DFT results

At the r²SCAN shifted to the HSE06 gap level, orthorhombic CuHgPdO4 (Imma) shows a refractive index at long wavelengths of 2.73, an electronic permittivity of 7.47, a refractive index at 589 nm of 3.12, a birefringence at long wavelengths of 0.156, a birefringence at 589 nm of 0.203 and an onset of direct absorption at 1 per μm of 2.33 eV.